Computed values

Compound  Space group  System  Functional  Remark  Result
Zn2CdMgSe4  P-42m  -  DFT (PBEsol)  -  minimum optical phonon frequency ω_min at the Γ point (imaginary modes negative) 51.69 cm^-1
Al4ZnCdO8  F-43m  -  HSE06 hybrid DFT  -  calculated band gap 5.07 eV
Tl2FBr  R-3m  -  SG4  -  θ_D^el 107.1 K
Sc2InYN4  P4mm  -  PET-MAD-S 1.6 (machine-learned potential)  -  formation enthalpy -1.56 eV atom⁻¹
Mo3ReV4  Fmmm  -  HISS  -  calculated band gap 0.00 eV
InMgCa  P4/nmm  at 2 GPa  HSE06 hybrid DFT  without LO-TO splitting  highest optical phonon frequency at Γ 247 cm^-1
Zr2AuAl3  R-3m  -  DFT (PBEsol)  -  average volume per atom 17.4 Å^3/atom
Ru2Mo  P-6m2  -  HSE06 hybrid DFT  -  calculated band gap 0.00 eV
Ti2Rh2AsP  P-4m2  -  MS2  doubtful: it includes the strain energy of another functional's geometry  formation enthalpy -0.90 eV atom⁻¹
MoTiW2Se8  P3m1  -  r2SCAN+rVV10  -  mass density 7.529 g/cm^3; mean nearest-neighbour (NN) spacing 2.535 angstrom; unit cell dimension a 3.343 angstrom; length of lattice vector c 26.06 angstrom; mean distance between the selenium site and the 3 closest atoms 2.536 angstrom
SrPbV2O8  P-3  -  PBEsol+DMFT  -  maximum PM-phase persistent d-shell moment 0.000 μ_B; maximum instantaneous local moment of a d shell 1.478 μ_B
In4NP2Bi  P3m1  -  r2SCAN meta-GGA  doubtful  density of states within about 0.2 eV of the Fermi energy 0.155 states/eV per atom
AgZnSr2P2  P-6m2  -  r2SCAN meta-GGA  -  formation enthalpy -0.79 eV atom⁻¹
Pb3Te4  R-3m  -  r2SCAN+SOC  doubtful: it includes the strain energy of another functional's geometry  formation enthalpy -0.24 eV atom⁻¹
NiW2  I4/mcm  -  AM05  without LO-TO splitting  highest optical phonon frequency at Γ 371 cm^-1
YInF4  C2/c  -  DFT (PBEsol)  -  static dielectric constant ε_0 16.7